Computed values

When lithium scandium protactinium selenide (Li2ScPaSe4) (P2/m) is calculated with r2SCAN, the Vzz(Sc) is 0.43 ×10²¹ V/m², the asymmetry parameter of the electric field gradient at Sc is 0.78, the unsigned quadrupole coupling constant (QCC) of Sc is 2.28 MHz and the position of the highest-frequency peak in the scandium NQR spectrum is 0.457 MHz.
When sodium beryllium gallium chloride (NaBeGaCl4) (P21/m) is calculated with r2SCAN, the Vzz(Na) is 0.46 ×10²¹ V/m², the asymmetry parameter of the electric field gradient at Na is 0.65, the unsigned quadrupole coupling constant (QCC) of Na is 1.16 MHz, the position of the highest-frequency peak in the sodium NQR spectrum is 0.619 MHz, the Vzz(Be) is -0.10 ×10²¹ V/m² and the asymmetry parameter of the electric field gradient at Be is 0.14.
When Sn(SH)I (C2/m) is calculated with r²SCAN+rVV10, the Vzz(Sn) is 8.95 ×10²¹ V/m², the asymmetry parameter of the electric field gradient at Sn is 0.63, the Vzz(H) is 2.11 ×10²¹ V/m², the asymmetry parameter of the electric field gradient at H is 0.00, the unsigned quadrupole coupling constant (QCC) of H is 0.146 MHz and the position of the highest-frequency peak in the hydrogen NQR spectrum is 0.109 MHz.
We ran r²SCAN+rVV10 on calcium tin chloride (Ca5SnCl12) (C2/m) and found that its Vzz(Sn) is 3.93 ×10²¹ V/m² and its asymmetry parameter of the electric field gradient at Sn is 0.00.
When potassium barium uranium selenide (KBa2USe5) (Immm) is calculated with r²SCAN+rVV10, the Vzz(K) is 0.89 ×10²¹ V/m², the asymmetry parameter of the electric field gradient at K is 0.62, the unsigned quadrupole coupling constant (QCC) of K is 1.29 MHz, the position of the highest-frequency peak in the potassium NQR spectrum is 0.686 MHz, the Vzz(Ba) is -6.08 ×10²¹ V/m² and the asymmetry parameter of the electric field gradient at Ba is 0.30.
We ran r2SCAN on Sr4Ta2O9 (P-3c1) and found that its Vzz(Ta) is 8.89 ×10²¹ V/m², its asymmetry parameter of the electric field gradient at Ta is 0.00, its unsigned quadrupole coupling constant (QCC) of Ta is 681 MHz and its position of the highest-frequency peak in the tantalum NQR spectrum is 146 MHz.
We ran r²SCAN+rVV10 on C32H28CuN4O8 (P-1) and found that its Vzz(Cu) is -9.52 ×10²¹ V/m², its asymmetry parameter of the electric field gradient at Cu is 0.07, its unsigned quadrupole coupling constant (QCC) of Cu is 50.7 MHz and its position of the highest-frequency peak in the copper NQR spectrum is 25.4 MHz.
When lead neptunium osmium oxide (PbNpOsO6) (P-31c) is calculated with r²SCAN+U, the Vzz(Pb) is -8.64 ×10²¹ V/m², the asymmetry parameter of the electric field gradient at Pb is 0.74, the Vzz(O) is 6.03 ×10²¹ V/m², the asymmetry parameter of the electric field gradient at O is 0.67, the unsigned quadrupole coupling constant (QCC) of O is 3.73 MHz and the position of the highest-frequency peak in the oxygen NQR spectrum is 1.04 MHz.